[HSE06-D3(BJ)//r2SCAN+rVV10] (0001) surface of β-Si3N4 covered with NH2 (6.0 nm⁻²) and NH (6.0 nm⁻²), reaction N-SiH2(NHtBu)* + NH2 → N-SiH(NHtBu)* + NH3 (hydrogen abstraction by a radical; following N-H* + SiH2(NHtBu)2 → N-SiH2(NHtBu)* + tBuNH2; the grafted Si is bonded to one NH of the surface), 1.50 nm² surface cell (remark: not checked against measurements; no other adsorption site was searched): E_ads before reaction (negative = bound) = -0.26 eV
[HSE06 hybrid DFT] bixbyite In2O3, C substituting for O next to Sn substituting for In, charge 0, spin 1/2, on the In site with 6 O at a mean 2.18 Å, about C1 symmetry, nucleus: C with 1 Sn at 2.12 Å and 3 In at 2.15 to 2.40 Å, part of the defect and with the most spin: isotropic ¹³C hyperfine coupling constant = 58.2 MHz, b(¹³C) (where A∥ = a + 2b) = 58.0 MHz, Voronoi spin population of the atom = 0.714 electrons, spin-up minus spin-down s occupation in the atom's PAW sphere = 0.020 electrons, p contribution to the site's PAW-sphere spin magnetisation = 0.337 electrons
[r2SCAN meta-GGA] a-InGaZnO (In:Ga:Zn = 2:1:3), O atom (bonded to 1 In and 2 Zn; 2.77 Å from the defect) at an O vacancy (charge 0; the missing O was bonded to 3 In and 1 Zn; nearest metals In at 1.7 Å, Zn at 1.9 Å, In at 2.5 Å, In at 2.6 Å and In at 3.2 Å) (remark: such values missed their lab check; a learned potential made the glass; includes a lasting rearrangement of the glass): ¹⁷O C_Q = 4.72 MHz, EFG asymmetry parameter η = 0.85
[r2SCAN meta-GGA] gallium zinc oxide (amorphous, 5 Ga per 1 Zn), Ga atom (neighbours O at 1.87, 1.89 and 1.92 Å; H at 1.81 Å; nearest metal Ga at 2.62 Å; 1.58 Å from the defect) at an O vacancy holding one H (charge 0; as H on metal; the missing O was bonded to 2 Ga and 1 Zn; nearest metals Ga at 1.6 Å, Ga at 1.9 Å, Zn at 2.3 Å, Ga at 3.0 Å and Ga at 3.3 Å) (remark: not checked against measurements; a learned potential made the glass; this method's Ga and In couplings were 30 to 70% too small in two measured radicals; the isotropic part lacks core polarization; this form is never the stable one in HSE06): a_iso for ⁶⁹Ga = 557 MHz, ⁶⁹Ga principal HFCC (smallest in magnitude) = 516 MHz, intermediate-magnitude principal value of the ⁶⁹Ga hyperfine tensor = 525 MHz, ⁶⁹Ga hyperfine principal value (largest in magnitude) = 630 MHz
[r2SCAN meta-GGA] gallium zinc oxide (amorphous, 1 Ga per 1 Zn), Ga atom (bonded to 4 O; 3.65 Å from the defect) at an O vacancy (charge +2; the missing O was bonded to 2 Ga and 1 Zn; nearest metals Ga at 1.9 Å, Zn at 2.0 Å, Ga at 2.7 Å, Ga at 3.3 Å and Zn at 3.4 Å) (remark: not checked against measurements; a learned potential made the glass; without the cell's charged background, about 0.2 eV higher per unit of positive charge; with the core hole its sign may differ): Ga 1s BE shift (initial state only) vs. mean Ga BE of the defect-free film = 0.26 eV, initial-state contribution to the Ga 1s binding energy shift, referenced to the same atom with no defect present = 0.06 eV
[PBEsol on r2SCAN+rVV10 geometries] anatase polymorph of TiO2 with substitution of 1 Ti by Nd and 1 O by F in every 16 formula units, relaxed to zero stress, lowest-energy configuration sampled, SG P1, axes as in ideal anatase, a ≤ b (remark: not checked against measurements): average Born effective charge of Ti along the a axis = 6.25 e, average Z*bb(Ti) = 6.35 e, mean Born effective charge Z*cc of Ti = 5.57 e, average Born effective charge of Nd along the a axis = 3.77 e, average Z*bb(Nd) = 4.72 e, mean Born effective charge Z*cc of Nd = 4.42 e
[r2SCAN+rVV10] clean distorted cubic TaN(100) surface with an adsorbed Sb_2 cluster, most stable configuration found, no reaction with the surface (remark: this method missed its lab check; the slab's magnetism may be an artefact; a soft, vacancy-free slab, unlike the real crystal): binding energy per atom relative to isolated adatoms (positive = bound) = 0.31 eV, adatom detachment energy (one atom, final state an isolated adatom) = 0.62 eV
[r2SCAN+rVV10] SiO2(101)-supported Zn_6 (α-cristobalite phase, 2.4 –OSiMe3 and 2.4 –OH per nm² of surface), most stable configuration found, no reaction with the surface (remark: this method missed its lab check; may include a change of the surface itself; an atom lies within the surface): energy per atom relative to the bulk metal = 1.20 eV, binding energy per atom relative to free atoms (positive = bound) = 0.49 eV, ΔE of fission into supported clusters of size 4 and 2 = 0.66 eV, ΔE of fission into supported clusters of size 3 and 3 = 0.96 eV
[HSE06 on r2SCAN+rVV10 geometries] antipolar orthorhombic Pbca HfO2 with a gadolinium cation fraction of 6.25% and a compensating oxygen-vacancy concentration of 1.56% of O sites, film constrained in plane to the (111) net of the polar phase, biaxially strained by 0%, own lowest-energy orientation, alloy modeled by one Hf30Gd2O63 SQS (remark: not checked against measurements): total energy relative to the ferroelectric orthorhombic (Pca2_1) film = -10.9 meV per formula unit
[ωB97M-V/SMD//B3LYP-D4 with no outer waters] [Zr(C7H4O3)(H2O)6]²⁺ complex in water, square antiprismatic, singlet, ligand bound by 1 carboxyl O and 1 phenolic O; ligand, in any protonation state: salicylate: IAO charge on Zr = 1.81 e, intrinsic atomic orbital charge on the salicylate ligand = -1.06 e, ⟨q_IAO⟩ of the H₂O ligands = 0.21 e, IAO partial charge of the most positively charged hydrogen atom = 0.448 e
[r2SCAN on r2SCAN+rVV10 geometries] hydroxylated m-ZrO2(-111) slab with 4.5 bridge-bonded OH per nm² of surface, surface O atom (bonded to 3 Zr, and to B of the adsorbate; 0.9 Å below the adsorbate-free surface's top heavy atom) beside intact adsorbed BF3, adsorbed at an areal density of 0.75/nm² (remark: a bond of the surface opens): Bader charge on O in the ground state = -1.50 e, O Bader charge (core-hole state, incl. hole charge) = -0.89 e
[r2SCAN+rVV10] Pt adatom on monolayer 1H-MoS2 (free-standing, one S vacancy in the upper face) under 4% biaxial tension, adatom arriving from the upper side, at its relaxed position (remark: this method missed its lab check): height relative to the layer mid-plane (negative below) = 1.68 Å